DFT results

r2SCAN+rVV10 gives the reaction O-H* + HfCl4 → O-HfCl3* + HCl at a full inhibitor layer of trimethoxy(propyl)silane (bound by Si(nPr)(OMe)3 + H* → SiC5H13O2* + CH4O; 2.8 per nm²) on amorphous SiO2 with 4.1 OH per nm² (1.45 nm² cell) (remark: not checked against measurements; an unconfirmed saddle; one patch of a glass that a learned potential made; the slab has a lower form) a TS energy relative to separated reactants of 0.02 eV, an E$_{a}$ from the adsorbed state of 0.96 eV and a shift of the transition-state energy by the inhibitor, inhibited less uninhibited surface, each at its best site of 0.75 eV. ωB97X-D3(BJ) predicts that gaseous MoOCl3⁻ (triplet, anion of: trichlorooxomolybdenum) has a zero point energy (ZPE) of 0.171 eV, a lowest harmonic wavenumber ν̃_min of 70 cm-1 and a largest harmonic wavenumber of 1032 cm-1. rev-vdW-DF2 predicts that CH$_{3}$I(a) → CH$_{3}$(a) + I(a) on the Cu(111) facet has a C-I separation at the saddle point for the dissociating bond of 2.85 Å, a ν‡ (magnitude of the imaginary frequency, fixed slab) of 292 cm-1, a net QTAIM charge on the adsorbate in the transition state of -0.19 e and a ΔZPE‡ (forward) of -0.08 eV. rev-vdW-DF2 predicts that BCl3 adsorbed on bare Ti(0001) (coverage 0.84 per nm², reacted: split into B (on Ti) and 3 × Cl (on Ti), 3 B-Cl bonds opened) (remark: the same calculation in r2SCAN+rVV10 missed its lab check; the program warned about an electronic state; other products may be lower) has an E$_{ads}$ for reactive adsorption from the gas phase (negative if exothermic) of -7.83 eV. r2SCAN+rVV10//rev-vdW-DF2 gives β-zirconium monosilicide (remark: not checked against measurements) a Gibbs energy of formation, harmonic approximation, 200 °C of -0.986 eV per atom, a Gibbs energy of formation, harmonic approximation, 300 °C of -0.980 eV per atom and a Gibbs energy of formation, harmonic approximation, 400 °C of -0.974 eV per atom. RPBE ΔSCF on r2SCAN+rVV10 geometries predicts that an As atom (bonded to 3 Ru of the surface) of reacted AsH3 (split into As (on Ru) and 3 × H (on Ru)) on Ru(0001) surface with a 1/4 ML p(2×2) oxygen adlayer in hcp hollow sites (adsorbate coverage of 0.99 per nm²) (remark: not checked against measurements; other products may be lower) has an arsenic 3d5/2 core-electron binding energy shift (ΔCEBE) from As bonded to 3 H in gaseous AsH$_{3}$, after addition of the work function of the surface without adsorbate of -3.45 eV. DFT (r2SCAN) predicts that Mg-site Mn in MgO (magnesium monoxide) (ground-state configuration in each charge state) (remark: not checked against measurements) has a V$_{rel}$ (q = +2, E$_{F}$ = VBM) of 0.7 Å3 and a relaxation volume (charge state +2, electron reservoir at the CBM) of 20.3 Å3. DFT (r2SCAN) predicts that an O atom (bonded to 1 In, 1 Ga and 1 Zn; 3.71 Å from the defect) at an O vacancy (charge 0; the missing O was bonded to 3 In; nearest metals In at 1.7 Å, In at 2.1 Å, In at 2.4 Å, Ga at 2.9 Å and Ga at 3.5 Å) in amorphous InGaZnO$_{4}$ quenched at 3 K/ps (remark: such values missed their lab check; a learned potential made the glass) has a ¹⁷O quadrupolar coupling constant C_Q of -4.23 MHz and an asymmetry η$_{Q}$ of the quadrupole coupling tensor of 0.76. r2SCAN+rVV10 predicts that the reaction Si-C + H2 → Si-H + H-C of one molecule with one Si-C bond in amorphous Si$_{40}$C$_{44}$H$_{60}$ (SiC:H, [H] = 42 at.%) (at one 2.1 Å bond picked for a low product, with the attacked Si bonded to 4 C, and the leaving C to 4 Si at angles of 98°, 109° and 128° to the bond) (remark: the glass is a bond-switching model; other bonds change too) has a zero-point energy correction to the transition-state energy relative to the free gas and the empty glass of 0.15 eV. rev-vdW-DF2 gives the band of the twist of CH2 bonded to C and Si (mixed with the rock of CH3 bonded to C; the lower in wavenumber of 2 such; one mode per cell) at the reacting site after the step Si-H* + Si(nPr)Cl3 → Si-Si(nPr)Cl2* + HCl on (2×1)-reconstructed Si(100) surface with each dimer atom capped by a single H (computational cell 1.2 nm² in area) (remark: not checked against measurements; the product may have lower forms) an integrated IR absorption intensity per cell, polarised along the surface normal of 3.1 km/mol. RPBE//r2SCAN+rVV10 gives the reaction SiH2Cl2(g) → SiHCl2* + H* (dissociative adsorption) at two neighbouring top atoms (bare C and bare C) on otherwise H-covered 4H-SiC(000-1) (0.98 nm² cell) (remark: r2SCAN+rVV10 missed its lab check on barriers; a spin crossing wasn't calculated; its electronic state is in doubt) an activation barrier from the adsorbed state of 0.08 eV, a transition state energy with respect to the isolated reactants of 0.25 eV, a barrier for the reverse reaction of 3.74 eV and a ΔE‡_overall, largest rise from any state to a subsequent one of 0.25 eV. ωB97M-V/SMD//B3LYP-D4 gives Si-H cleavage by OH⁻(aq) in Si(OH)F$_{2}$-H (3 extra explicit H2O, [etchant] = 1 M, associative pathway) (remark: this method missed its lab check) a ΔG$_{RC}$ relative to isolated reactants (T = 25 °C) of -37.2 kJ/mol, a first transition-state Gibbs energy referenced to infinitely separated reactants (silicon–oxygen bond formation and 2 hydrogen transfers, 25 °C) of 17.3 kJ/mol, a G(first intermediate, adduct) − G(separated reactants) at 25 °C of -55.5 kJ/mol, a ΔG$_{TS2}$ relative to the free reactants (Si-H breaking, T = 25 °C) of 18.6 kJ/mol, a free energy of intermediate 2, with the bond cleaved and a new group on the centre, relative to the isolated reactants at 25 °C of 4.9 kJ/mol and a Gibbs free energy change at 25 °C from the separated reactants to the third transition state (2 H transfers) of 11.2 kJ/mol.